Task: estimate the r2SCAN+rVV10 result for Be2ZnMgTe4 (I-4).
Answer: volume 26.3 Å^3/atom

Task: estimate the r2SCAN+rVV10 result for K16Mg15AlTe16SCl15 (P1).
Answer: formation enthalpy -1.61 eV per atom

Task: estimate the r²SCAN result for Au21Ag12Pt2Pd (P-3m1).
Answer: B0 143 GPa

Task: estimate the r2SCAN+rVV10 result for ZnCdCa2As2S (R3m).
Answer: volume 22.5 Å^3/atom

Task: estimate the r²SCAN result for a (110) slab of HT-clinoenstatite magnesium metasilicate.
Answer: γ_surf 1.05 J/m^2

Task: estimate the r²SCAN result for Ni2Pr2Li (P4/mbm).
Answer: modulus of elasticity in shear 18 GPa and Young's modulus E 50 GPa

Task: estimate the r²SCAN result for Re2BC (P-6m2).
Answer: surface energy of the most stable facet and termination in the C-rich limit 3.63 J/m^2

Q: What does r²SCAN give for the (221) surface of Sc2MgCu2 (P4/mbm)?
A: The γ_surf is 1.43 J/m^2.

Q: What does r²SCAN give for PdCd2O4 (P4_122)?
A: The magnetization M is 0.00 μ_B/atom.

Q: What does r2SCAN+rVV10 give for a (11-1) slab of GaTlI4 (P2_1/c)?
A: The γ_surf is 0.15 J/m^2.

Q: What does r²SCAN give for Al3Ti4Si5 (Amm2)?
A: The formation enthalpy is -0.52 eV per atom.

Task: estimate the r²SCAN result for a (11-20) slab of BeAu2Pt3Mg3 (P-62m).
Answer: γ_surf 1.35 J/m^2

Task: estimate the r²SCAN result for tetragonal pentavanadium trisilicide.
Answer: formation enthalpy -0.62 eV per atom
As measured, V5Si3 (I4/mcm) has a formation enthalpy of -400 kJ/mol, or -0.52 eV/atom (298 K).

Task: estimate the RPBE result for a (0001) slab of Ir3Co2 (P6_3/mmc) (remark: on (0001), nearest to Ir).
Answer: Ea(H2(g) dissociative adsorption, RPBE) 0.26 eV and transition-state energy ETS for dissociative adsorption of H2 with the RPBE functional 0.26 eV

Q: What does r²SCAN give for MnV2B2 (P4/mbm)?
A: The formation enthalpy is -0.69 eV per atom.

Task: estimate the HSE result for GaAl2Se2S2 (P-3m1).
Answer: theoretical band gap Eg 2.41 eV

Q: What does r²SCAN give for a (112) slab of TiZrGe (P4/nmm)?
A: The vacuum work function is 3.79 eV.

Task: estimate the r²SCAN result for OsRe4N (P-6m2).
Answer: magnetization M 0.00 μ_B/atom

Q: What does r²SCAN give for V26RhN27 (P-6m2)?
A: The formation enthalpy is -1.27 eV per atom.

Q: What does HSE06 with spin-orbit coupling where it matters, at 300 K give for NH4GeCl3 (Pna2_1) (carriers: holes)?
A: The HSE06 hole DOS mass is 0.67 m_0.

Q: What does r2SCAN+rVV10 give for IrBaGeO (P4/nmm)?
A: The modulus of elasticity in shear is 56 GPa and the Young's modulus E is 146 GPa.

Task: estimate the r2SCAN+U+rVV10 result for VTi2O6 (P4_2/mnm).
Answer: magnetization M 0.00 μ_B/atom

Q: What does GGA-PBEsol give for MgIrCu (Imma)?
A: The magnetization M is 0.00 μ_B/atom.

Q: What does r²SCAN give for CsTi2Ru4As2 (I4/mmm)?
A: The mass per unit volume is 7.01 g/cm3, the signed distance to the hull of all other phases (positive above) is 139 meV per atom, the cohesive energy of the solid is 5.06 eV per atom and the DOS at the Fermi level is 0.39 per eV per atom.